First-principles data

With r²SCAN, we obtain for the point defect Vac_Sb in zinc-blende GaSb (net spin 0 μB at charge +1 and 1 μB at charge 0) (remark: one charge is never the lowest (negative U); this method missed its lab check) a (+1/0) thermodynamic transition level above the valence band edge of 0.23 eV and a (+1/0) thermodynamic transition level below the conduction band edge of 0.19 eV. With HSE06, we obtain for C on O's site in monoclinic ZrO2 (P21/c) (on the O site with 3 Zr neighbours at a mean 2.09 Å, net spin 2 μB at charge +2 and 1 μB at charge +1, in a metastable form at charge +1) (remark: one charge is never the lowest (negative U); the spin is unsure) a (+2/+1) thermodynamic transition level above the valence band edge of 3.03 eV and a (+2/+1) thermodynamic transition level below the conduction band edge of 2.26 eV. Calculations on Ag on Hf's site in HfZrO4 (P21) (an ordered alloy) with G0W0@r²SCAN + r²SCAN relaxation energies (remark: less sure for a partly filled d or f shell; the host's gap may be too narrow; a doubtful quasiparticle; not converged with the cell's size; not checked against measurements) yield a (+1/0) thermodynamic transition level above the valence band edge of 0.65 eV. Calculations on the point defect Ba_Nb in zeta-Nb2O5 with DD-RSH-CAM yield a (-1/-3) thermodynamic transition level above the valence band edge of 2.88 eV and a (-1/-3) thermodynamic transition level below the conduction band edge of 1.94 eV. Calculations on the H_i-Mg_C complex in cubic diamond (C) (net spin 1 μB at charge 0 and 0 μB at charge -1) with DD-r²SCAN yield a (0/-1) thermodynamic transition level above the valence band edge of 2.18 eV and a (0/-1) thermodynamic transition level below the conduction band edge of 3.41 eV. With HSE06, we obtain for the point defect Cu_Si in hafnon (HfO4Si) (remark: less sure for a partly filled d or f shell; the host's gap may be too narrow; this method missed its lab check) a (+1/0) thermodynamic transition level above the valence band edge of 0.48 eV, a (+1/0) thermodynamic transition level below the conduction band edge of 6.76 eV, a (0/-1) thermodynamic transition level above the valence band edge of 1.25 eV, a (0/-1) thermodynamic transition level below the conduction band edge of 6.00 eV, a (-1/-2) thermodynamic transition level above the valence band edge of 2.86 eV and a (-1/-2) thermodynamic transition level below the conduction band edge of 4.39 eV. With r²SCAN+rVV10 on r²SCAN geometries, we obtain for an extra Fe atom in fluorosilicate glass (SiOF) with 7% F (mean over cells' lowest sites) (remark: not checked against measurements; the glass is a bond-switching model; inside a band) a (+3/+2) thermodynamic transition level above the valence band edge of -1.32 eV. Calculations on the point defect Cr_i in ordered Ga0.75Al0.25P (P-43m) (an ordered alloy) with HSE06 (remark: a lower state may be missing; a less sure level; less sure for a partly filled d or f shell; a charge may not be stable; this method missed its lab check) yield a (+2/+1) thermodynamic transition level above the valence band edge of 0.11 eV and a (+2/+1) thermodynamic transition level below the conduction band edge of 2.17 eV. Calculations on vanadium (V, which isn't a vacancy) on Al's site in rhombohedral LaAlO3 (R-3c) (in its lowest form at each charge) with DD-r²SCAN (remark: not checked against measurements) yield a (+2/+1) thermodynamic transition level above the valence band edge of 1.87 eV. With DD-RSH-CAM, we obtain for Pb on Al's site in GaAl3P4 (P-43m) (an ordered alloy) (remark: spin-orbit coupling matters here, and is left out; a lower state may be missing; a charge may not be stable; this method missed its lab check) a (0/-1) thermodynamic transition level above the valence band edge of 2.39 eV and a (0/-1) thermodynamic transition level below the conduction band edge of 0.07 eV. Calculations on the Vac_Si-P_Si complex in 4H-CSi (P63mc) (in its lowest form at each charge) with HSE06 (remark: not checked against measurements) yield a (-1/-2) thermodynamic transition level above the valence band edge of 2.36 eV, a pressure coefficient of the (-1/-2) transition level relative to the valence band maximum of 7 meV/GPa and a pressure coefficient of the (-1/-2) transition level relative to the conduction band, as depth below the CBM of -5 meV/GPa. Calculations on the point defect Fe_Ti in anatase (O2Ti) (net spin 4 μB at charge 0 and 5 μB at charge -1) with HISS (remark: this method missed its lab check) yield a (0/-1) thermodynamic transition level above the valence band edge of 1.25 eV and a (0/-1) thermodynamic transition level below the conduction band edge of 3.22 eV. Calculations on the Li_Be-F_O complex in wurtzite BeO (in its lowest form at each charge) with DD-r²SCAN (remark: the pair may not be bound; not checked against measurements) yield a (0/-2) thermodynamic transition level above the valence band edge of 10.00 eV, a pressure coefficient of the (0/-2) transition level relative to the valence band maximum of 30 meV/GPa and a pressure coefficient of the (0/-2) transition level relative to the conduction band, as depth below the CBM of 21 meV/GPa. With r²SCAN, we obtain for the Nb_Hf-Lu_Hf complex in monoclinic HfO2 (P21/c) (in its lowest form at each charge) (remark: its two charges lie on unlike sites or axes; not checked against measurements) a (0/-1) thermodynamic transition level above the valence band edge of 3.40 eV, a pressure coefficient of the (0/-1) transition level relative to the valence band maximum of 19 meV/GPa and a pressure coefficient of the (0/-1) transition level relative to the conduction band, as depth below the CBM of -13 meV/GPa. With HSE06, we obtain for F on O's site next to Y on Ge's site in α-quartz GeO2 (P3121) (in its lowest form at each charge) (remark: not checked against measurements) a (+1/0) thermodynamic transition level above the valence band edge of 1.19 eV, a pressure coefficient of the (+1/0) transition level relative to the valence band maximum of 61 meV/GPa and a pressure coefficient of the (+1/0) transition level relative to the conduction band, as depth below the CBM of -5 meV/GPa. With r²SCAN, we obtain for the Li_Ga-Fe_Ga complex in α-GaN (in its lowest form at each charge) (remark: the spin is unsure; not checked against measurements) a (0/-1) thermodynamic transition level above the valence band edge of 0.32 eV, a pressure coefficient of the (0/-1) transition level relative to the valence band maximum of 0 meV/GPa and a pressure coefficient of the (0/-1) transition level relative to the conduction band, as depth below the CBM of 36 meV/GPa.